Computed values

tetragonal Sr2HfO4 (P42/ncm) by hybrid DFT (HSE06) -> computed least direct gap 5.49 eV, computed band gap with spin-orbit coupling 5.41 eV
monoclinic MgIn2SeS3 (C2/m) by hybrid DFT (HSE06) -> computed least direct gap 1.63 eV
orthorhombic CaGeO3 perovskite by hybrid DFT (HSE06) -> computed least direct gap 3.94 eV
trigonal NaLiSc2Te4 (P3m1) by r²SCAN+rVV10 -> computed least direct gap 1.49 eV